Relaxed structures from a DFT study of interstitial Zn at the Al core of the 30° Shockley partial in AlSb (F-43m)

They can include metastable forms and reference structures, such as a clean host or a free molecule. Learned potentials proposed many of the starting structures, and made any amorphous part.

The defect in the perfect supercell (Al288Sb288Zn, charge +1, net moment 1 μB), relaxed in r2SCAN:
577
Lattice="22.7057 -21.4071 0 22.7057 21.4071 0 0 0 17.4789" pbc="T T T"
Sb 25.228 -15.164 -0.002
Al 27.749 -14.275 -0.002
Sb 27.745 -11.598 -0.002
Al 30.263 -10.708 -0.002
Zn 35.323 -8.92 0
Sb 30.255 -8.033 -0.002
Al 32.756 -7.107 -0.002
Sb 22.713 13.378 -0.002
Al 25.237 14.271 -0.002
Al 21.446 -17.839 2.183
Sb 21.444 -15.164 2.183
Sb 29.009 -15.168 2.184
Al 16.399 -14.271 2.182
Al 23.966 -14.273 2.183
Sb 16.398 -11.596 2.182
Sb 23.964 -11.597 2.183
Sb 31.519 -11.603 2.185
Al 11.354 -10.704 2.182
Al 18.921 -10.705 2.182
Al 26.484 -10.704 2.184
Sb 11.354 -8.029 2.182
Sb 18.92 -8.029 2.182
Sb 26.483 -8.029 2.183
Sb 34.02 -8 2.244
Al 13.876 -7.138 2.182
Al 21.441 -7.136 2.182
Al 28.998 -7.128 2.186
Al 36.6 -7.11 2.212
Sb 6.309 -4.462 2.183
Sb 13.876 -4.463 2.182
Sb 21.443 -4.461 2.182
Sb 29.007 -4.456 2.183
Sb 36.583 -4.443 2.183
Al 8.832 -3.573 2.183
Al 16.399 -3.572 2.182
Al 23.963 -3.567 2.183
Al 31.523 -3.557 2.185
Al 39.113 -3.558 2.19
Sb 1.264 -0.892 2.184
Sb 8.831 -0.897 2.183
Sb 16.4 -0.896 2.182
Sb 23.966 -0.892 2.182
Sb 31.534 -0.885 2.183
Sb 39.107 -0.886 2.183
Al 3.788 -0.002 2.184
Al 11.354 -0.009 2.183
Al 18.922 -0.004 2.182
Al 26.487 0.002 2.183
Al 34.058 0.005 2.183
Al 41.633 0.004 2.184
Sb 3.784 2.674 2.183
Sb 11.353 2.668 2.184
Sb 18.924 2.672 2.182
Sb 26.491 2.676 2.182
Sb 34.059 2.678 2.182
Sb 41.628 2.678 2.183
Al 13.88 3.543 2.187
Al 6.307 3.561 2.184
Al 21.447 3.565 2.183
Al 29.012 3.57 2.183
Al 36.582 3.57 2.182
Sb 13.888 6.222 2.201
Sb 21.448 6.241 2.183
Sb 29.014 6.244 2.183
Sb 36.582 6.244 2.182
Al 8.825 7.124 2.19
Al 16.409 7.123 2.182
Al 23.972 7.134 2.182
Al 31.537 7.136 2.182
Sb 16.408 9.804 2.194
Sb 23.972 9.81 2.183
Sb 31.537 9.811 2.182
Al 11.333 10.678 2.215
Al 18.936 10.697 2.182
Al 26.495 10.703 2.183
Sb 18.945 13.374 2.202
Sb 26.494 13.378 2.183
Al 21.468 14.275 2.189
Al 29.017 14.27 2.183
Sb 21.451 16.949 2.184
Al 23.975 17.841 2.184
Sb 22.706 -18.732 4.368
Al 25.229 -17.842 4.368
Sb 17.66 -15.163 4.367
Sb 25.226 -15.166 4.368
Al 20.183 -14.272 4.367
Al 27.748 -14.276 4.37
Sb 12.615 -11.596 4.367
Sb 20.182 -11.596 4.367
Sb 27.745 -11.599 4.369
Al 15.137 -10.704 4.367
Al 22.703 -10.704 4.368
Al 30.265 -10.71 4.378
Sb 15.137 -8.029 4.366
Sb 22.702 -8.029 4.367
Sb 30.245 -8.033 4.376
Al 10.094 -7.138 4.367
Al 17.659 -7.138 4.367
Al 25.221 -7.134 4.368
Sb 10.093 -4.463 4.368
Sb 17.66 -4.462 4.367
Sb 25.225 -4.459 4.367
Sb 40.371 -4.456 4.371
Sb 32.792 -4.431 4.375
Al 5.05 -3.57 4.368
Al 12.615 -3.573 4.367
Al 20.181 -3.57 4.367
Al 27.744 -3.564 4.37
Al 35.323 -3.558 4.376
Sb 5.048 -0.894 4.368
Sb 12.616 -0.897 4.368
Sb 20.183 -0.894 4.367
Sb 27.75 -0.89 4.367
Sb 35.321 -0.886 4.367
Sb 42.891 -0.89 4.368
Al 0.004 0 4.368
Al 7.571 -0.005 4.368
Al 15.139 -0.011 4.369
Al 22.705 -0.001 4.367
Al 30.27 0.005 4.368
Al 37.846 0.005 4.369
Sb 7.569 2.672 4.369
Sb 15.143 2.665 4.372
Sb 22.708 2.675 4.367
Sb 30.274 2.679 4.367
Sb 37.844 2.679 4.367
Al 10.091 3.558 4.369
Al 17.664 3.561 4.367
Al 25.23 3.567 4.367
Al 32.797 3.57 4.367
Al 40.367 3.57 4.368
Sb 10.09 6.237 4.371
Sb 17.665 6.239 4.369
Sb 25.231 6.243 4.367
Sb 32.798 6.244 4.367
Al 12.61 7.122 4.374
Al 20.189 7.132 4.368
Al 27.754 7.136 4.367
Al 35.321 7.136 4.367
Sb 12.622 9.803 4.38
Sb 20.189 9.809 4.37
Sb 27.754 9.811 4.367
Al 15.143 10.699 4.375
Al 22.714 10.702 4.368
Al 30.277 10.703 4.367
Sb 15.148 13.374 4.379
Sb 22.718 13.378 4.374
Sb 30.277 13.378 4.368
Al 17.67 14.28 4.375
Al 25.24 14.272 4.37
Sb 25.233 16.947 4.369
Al 20.191 17.843 4.369
Al 32.732 -7.09 4.468
Al 21.445 -17.839 6.553
Sb 21.443 -15.164 6.552
Sb 29.011 -15.168 6.554
Al 16.399 -14.271 6.552
Al 23.965 -14.273 6.553
Sb 16.399 -11.596 6.551
Sb 23.964 -11.598 6.553
Sb 31.532 -11.602 6.556
Al 11.355 -10.704 6.552
Al 18.921 -10.704 6.552
Al 26.484 -10.706 6.555
Sb 11.355 -8.029 6.552
Sb 18.919 -8.029 6.551
Sb 26.477 -8.03 6.555
Sb 34.066 -8.034 6.57
Al 13.877 -7.138 6.551
Al 21.44 -7.136 6.551
Al 28.992 -7.131 6.564
Al 36.586 -7.127 6.559
Sb 6.31 -4.462 6.553
Sb 13.877 -4.463 6.552
Sb 21.443 -4.461 6.552
Sb 29.008 -4.457 6.554
Sb 36.586 -4.456 6.554
Al 8.833 -3.571 6.553
Al 16.399 -3.573 6.552
Al 23.963 -3.567 6.552
Al 31.524 -3.551 6.563
Al 39.11 -3.561 6.555
Sb 1.264 -0.893 6.553
Sb 8.832 -0.895 6.553
Sb 16.401 -0.898 6.553
Sb 23.966 -0.892 6.552
Sb 31.533 -0.88 6.555
Sb 39.107 -0.888 6.553
Al 3.787 -0.002 6.553
Al 11.354 -0.006 6.552
Al 18.922 -0.003 6.552
Al 26.487 0.002 6.552
Al 34.058 0.006 6.553
Al 41.631 0.003 6.553
Sb 3.784 2.673 6.553
Sb 11.354 2.671 6.553
Sb 18.924 2.673 6.552
Sb 26.491 2.676 6.552
Sb 34.06 2.679 6.552
Sb 41.628 2.677 6.552
Al 6.307 3.563 6.553
Al 13.877 3.559 6.553
Al 21.447 3.565 6.552
Al 29.012 3.571 6.552
Al 36.583 3.57 6.552
Sb 13.879 6.238 6.554
Sb 21.448 6.242 6.553
Sb 29.014 6.245 6.552
Sb 36.582 6.245 6.551
Al 8.826 7.128 6.556
Al 16.402 7.13 6.553
Al 23.971 7.134 6.552
Al 31.537 7.136 6.552
Sb 16.404 9.807 6.556
Sb 23.971 9.81 6.553
Sb 31.538 9.811 6.552
Al 11.345 10.695 6.56
Al 18.928 10.703 6.553
Al 26.495 10.703 6.553
Sb 18.928 13.378 6.555
Sb 26.497 13.378 6.554
Al 21.453 14.273 6.554
Al 29.019 14.27 6.553
Sb 21.449 16.948 6.553
Al 23.973 17.84 6.553
Sb 22.706 -18.732 8.737
Al 25.229 -17.842 8.738
Sb 17.66 -15.163 8.737
Sb 25.227 -15.166 8.738
Al 20.182 -14.272 8.737
Al 27.748 -14.275 8.738
Sb 12.615 -11.596 8.737
Sb 20.181 -11.597 8.737
Sb 27.748 -11.599 8.738
Al 15.138 -10.704 8.736
Al 22.702 -10.704 8.737
Al 30.267 -10.705 8.738
Sb 15.138 -8.029 8.736
Sb 22.697 -8.029 8.737
Sb 30.268 -8.029 8.738
Al 10.095 -7.138 8.737
Al 17.66 -7.138 8.737
Al 25.215 -7.134 8.737
Al 32.786 -7.128 8.737
Sb 10.094 -4.462 8.737
Sb 17.661 -4.463 8.736
Sb 25.224 -4.459 8.737
Sb 32.797 -4.455 8.737
Sb 40.371 -4.458 8.737
Al 5.05 -3.57 8.737
Al 12.616 -3.572 8.737
Al 20.182 -3.57 8.737
Al 27.744 -3.563 8.737
Al 35.319 -3.561 8.736
Sb 5.048 -0.894 8.738
Sb 12.616 -0.895 8.737
Sb 20.184 -0.894 8.737
Sb 27.749 -0.889 8.737
Sb 35.322 -0.889 8.736
Sb 42.891 -0.891 8.737
Al 0.003 0 8.737
Al 7.57 -0.005 8.737
Al 15.139 -0.006 8.736
Al 22.705 -0.001 8.737
Al 30.268 0.011 8.737
Al 37.845 0.004 8.737
Sb 7.569 2.672 8.738
Sb 15.14 2.671 8.736
Sb 22.708 2.675 8.737
Sb 30.273 2.684 8.738
Sb 37.844 2.678 8.736
Al 10.091 3.56 8.737
Al 17.662 3.563 8.736
Al 25.23 3.567 8.737
Al 32.798 3.57 8.737
Al 40.367 3.57 8.737
Sb 10.092 6.238 8.737
Sb 17.664 6.24 8.737
Sb 25.231 6.243 8.737
Sb 32.799 6.245 8.737
Al 12.614 7.128 8.737
Al 20.187 7.133 8.737
Al 27.754 7.136 8.737
Al 35.322 7.136 8.736
Sb 12.618 9.806 8.737
Sb 20.188 9.81 8.737
Sb 27.755 9.811 8.737
Al 15.14 10.702 8.737
Al 22.711 10.703 8.737
Al 30.278 10.702 8.737
Sb 15.143 13.378 8.737
Sb 22.711 13.378 8.737
Sb 30.279 13.378 8.737
Al 17.667 14.275 8.737
Al 25.235 14.271 8.737
Sb 25.232 16.947 8.738
Al 20.189 17.842 8.737
Al 21.445 -17.84 10.922
Sb 21.443 -15.165 10.922
Sb 29.011 -15.167 10.922
Al 16.399 -14.271 10.922
Al 23.965 -14.274 10.922
Sb 16.399 -11.596 10.922
Sb 23.964 -11.598 10.922
Sb 31.532 -11.602 10.919
Al 11.355 -10.705 10.921
Al 18.921 -10.705 10.922
Al 26.484 -10.706 10.921
Sb 11.355 -8.03 10.922
Sb 18.919 -8.03 10.922
Sb 26.477 -8.03 10.919
Sb 34.066 -8.033 10.905
Al 13.877 -7.138 10.921
Al 21.439 -7.136 10.923
Al 28.992 -7.131 10.912
Al 36.585 -7.127 10.914
Sb 6.31 -4.462 10.922
Sb 13.877 -4.463 10.921
Sb 21.442 -4.461 10.922
Sb 29.008 -4.457 10.921
Sb 36.586 -4.455 10.918
Al 8.833 -3.571 10.922
Al 16.399 -3.573 10.921
Al 23.963 -3.567 10.922
Al 31.524 -3.551 10.911
Al 39.11 -3.562 10.919
Sb 1.264 -0.892 10.922
Sb 8.832 -0.895 10.922
Sb 16.401 -0.898 10.919
Sb 23.966 -0.892 10.922
Sb 31.533 -0.88 10.919
Sb 39.107 -0.889 10.921
Al 3.787 -0.002 10.922
Al 11.354 -0.006 10.921
Al 18.922 -0.004 10.921
Al 26.487 0.002 10.922
Al 34.058 0.005 10.919
Al 41.631 0.003 10.921
Sb 3.784 2.674 10.922
Sb 11.354 2.671 10.921
Sb 18.924 2.673 10.921
Sb 26.491 2.677 10.922
Sb 34.06 2.679 10.921
Sb 41.628 2.677 10.922
Al 6.307 3.563 10.922
Al 13.877 3.559 10.92
Al 21.447 3.565 10.922
Al 29.012 3.572 10.923
Al 36.583 3.57 10.921
Sb 13.88 6.237 10.919
Sb 21.448 6.242 10.921
Sb 29.014 6.246 10.923
Sb 36.582 6.244 10.921
Al 8.826 7.128 10.919
Al 16.402 7.13 10.921
Al 23.971 7.134 10.921
Al 31.537 7.136 10.922
Sb 16.405 9.808 10.918
Sb 23.971 9.81 10.921
Sb 31.538 9.811 10.922
Al 11.345 10.696 10.915
Al 18.929 10.703 10.921
Al 26.495 10.703 10.922
Sb 18.929 13.378 10.92
Sb 26.496 13.378 10.92
Al 21.453 14.273 10.921
Al 29.019 14.27 10.921
Sb 21.449 16.948 10.921
Al 23.973 17.84 10.922
Al 32.733 -7.091 13.009
Sb 22.706 -18.732 13.107
Al 25.229 -17.842 13.107
Sb 17.66 -15.163 13.107
Sb 25.226 -15.166 13.107
Al 20.183 -14.272 13.107
Al 27.748 -14.276 13.105
Sb 12.615 -11.596 13.107
Sb 20.182 -11.597 13.107
Sb 27.745 -11.599 13.107
Al 15.138 -10.704 13.106
Al 22.703 -10.704 13.107
Al 30.265 -10.71 13.098
Sb 15.137 -8.029 13.107
Sb 22.702 -8.029 13.107
Sb 30.245 -8.033 13.101
Al 10.094 -7.138 13.106
Al 17.659 -7.138 13.107
Al 25.221 -7.134 13.107
Sb 10.093 -4.463 13.106
Sb 17.66 -4.462 13.106
Sb 25.225 -4.46 13.107
Sb 40.371 -4.455 13.103
Sb 32.792 -4.432 13.1
Al 5.05 -3.57 13.107
Al 12.615 -3.573 13.106
Al 20.181 -3.57 13.107
Al 27.744 -3.564 13.105
Al 35.322 -3.558 13.097
Sb 5.048 -0.894 13.107
Sb 12.616 -0.897 13.106
Sb 20.183 -0.894 13.106
Sb 27.75 -0.89 13.107
Sb 35.321 -0.886 13.105
Sb 42.891 -0.89 13.106
Al 0.004 0.001 13.107
Al 7.571 -0.005 13.106
Al 15.14 -0.011 13.104
Al 22.705 -0.001 13.107
Al 30.27 0.005 13.106
Al 37.845 0.005 13.105
Sb 7.569 2.672 13.106
Sb 15.143 2.665 13.1
Sb 22.707 2.675 13.107
Sb 30.274 2.679 13.107
Sb 37.844 2.678 13.106
Al 10.091 3.558 13.105
Al 17.664 3.561 13.105
Al 25.23 3.568 13.107
Al 32.797 3.57 13.106
Al 40.367 3.57 13.106
Sb 10.09 6.237 13.104
Sb 17.666 6.239 13.104
Sb 25.231 6.243 13.106
Sb 32.798 6.244 13.107
Al 12.611 7.122 13.099
Al 20.189 7.132 13.106
Al 27.753 7.137 13.107
Al 35.321 7.136 13.106
Sb 12.623 9.802 13.092
Sb 20.19 9.809 13.104
Sb 27.754 9.812 13.107
Al 15.144 10.699 13.098
Al 22.714 10.702 13.106
Al 30.277 10.703 13.107
Sb 15.149 13.374 13.092
Sb 22.718 13.378 13.101
Sb 30.277 13.378 13.107
Al 17.672 14.28 13.1
Al 25.24 14.272 13.105
Sb 25.233 16.947 13.106
Al 20.192 17.843 13.105
Sb 34.023 -8.002 15.232
Al 21.446 -17.839 15.291
Sb 21.444 -15.164 15.292
Sb 29.009 -15.168 15.292
Al 16.399 -14.271 15.291
Al 23.966 -14.273 15.292
Sb 16.399 -11.596 15.291
Sb 23.965 -11.597 15.292
Sb 31.52 -11.603 15.291
Al 11.354 -10.704 15.291
Al 18.921 -10.704 15.291
Al 26.484 -10.704 15.291
Sb 11.354 -8.029 15.291
Sb 18.92 -8.029 15.291
Sb 26.483 -8.029 15.292
Al 13.876 -7.138 15.291
Al 21.441 -7.136 15.292
Al 28.998 -7.128 15.29
Al 36.6 -7.11 15.259
Sb 6.309 -4.462 15.292
Sb 13.876 -4.463 15.291
Sb 21.443 -4.461 15.291
Sb 29.006 -4.456 15.292
Sb 36.583 -4.443 15.29
Al 8.832 -3.573 15.291
Al 16.399 -3.573 15.291
Al 23.963 -3.567 15.291
Al 31.523 -3.557 15.29
Al 39.114 -3.558 15.284
Sb 1.265 -0.892 15.291
Sb 8.831 -0.897 15.291
Sb 16.4 -0.897 15.291
Sb 23.966 -0.892 15.291
Sb 31.534 -0.886 15.291
Sb 39.107 -0.886 15.291
Al 3.788 -0.002 15.291
Al 11.354 -0.009 15.291
Al 18.922 -0.005 15.291
Al 26.487 0.001 15.291
Al 34.057 0.005 15.29
Al 41.633 0.004 15.29
Sb 3.784 2.674 15.292
Sb 11.353 2.669 15.29
Sb 18.924 2.672 15.291
Sb 26.491 2.676 15.291
Sb 34.059 2.678 15.291
Sb 41.629 2.678 15.291
Al 13.881 3.543 15.285
Al 6.307 3.562 15.291
Al 21.447 3.564 15.292
Al 29.012 3.57 15.292
Al 36.583 3.57 15.291
Sb 13.889 6.222 15.272
Sb 21.449 6.241 15.291
Sb 29.014 6.245 15.292
Sb 36.582 6.244 15.291
Al 8.825 7.123 15.284
Al 16.41 7.123 15.291
Al 23.972 7.134 15.292
Al 31.537 7.136 15.291
Sb 16.411 9.803 15.278
Sb 23.972 9.81 15.292
Sb 31.537 9.811 15.291
Al 11.334 10.676 15.259
Al 18.938 10.697 15.291
Al 26.495 10.703 15.292
Sb 18.946 13.375 15.273
Sb 26.494 13.378 15.292
Al 21.469 14.275 15.287
Al 29.017 14.269 15.292
Sb 21.45 16.95 15.291
Al 23.975 17.841 15.291
Sb 22.709 -18.728 17.477
Al 25.231 -17.84 17.477
Sb 17.66 -15.163 17.476
Al 20.182 -14.272 17.477
Sb 12.615 -11.596 17.476
Sb 20.182 -11.597 17.476
Al 15.137 -10.704 17.476
Al 22.703 -10.704 17.477
Sb 15.137 -8.029 17.476
Sb 22.702 -8.029 17.476
Al 10.093 -7.138 17.476
Al 17.659 -7.138 17.476
Al 25.221 -7.134 17.477
Sb 10.092 -4.463 17.476
Sb 17.66 -4.463 17.476
Sb 25.225 -4.46 17.476
Sb 32.795 -4.441 17.477
Sb 40.377 -4.431 17.477
Al 5.049 -3.572 17.477
Al 12.615 -3.573 17.476
Al 20.181 -3.57 17.476
Al 27.743 -3.563 17.477
Al 35.32 -3.555 17.476
Sb 5.045 -0.897 17.477
Sb 12.615 -0.896 17.476
Sb 20.183 -0.894 17.476
Sb 27.75 -0.89 17.476
Sb 35.32 -0.885 17.476
Sb 42.896 -0.882 17.477
Al 0.009 0.005 17.477
Al 7.568 -0.01 17.477
Al 15.139 -0.009 17.476
Al 22.705 -0.001 17.476
Al 30.27 0.005 17.476
Al 37.845 0.004 17.476
Sb 7.563 2.665 17.477
Sb 15.141 2.668 17.476
Sb 22.707 2.674 17.477
Sb 30.274 2.679 17.476
Sb 37.844 2.678 17.476
Al 10.086 3.544 17.476
Al 17.664 3.559 17.476
Al 25.23 3.567 17.476
Al 32.797 3.57 17.476
Al 40.367 3.57 17.476
Sb 10.069 6.223 17.477
Sb 17.667 6.237 17.476
Sb 25.231 6.242 17.476
Sb 32.798 6.244 17.476
Al 12.615 7.003 17.476
Al 20.191 7.13 17.476
Al 27.754 7.136 17.477
Al 35.321 7.136 17.476
Sb 12.614 9.733 17.477
Sb 20.191 9.807 17.477
Sb 27.754 9.811 17.477
Al 15.174 10.677 17.474
Al 22.715 10.702 17.477
Al 30.277 10.703 17.476
Sb 15.213 13.406 17.474
Sb 30.277 13.378 17.476
Al 17.787 14.317 17.477
Sb 25.231 16.946 17.477
Al 20.203 17.854 17.477
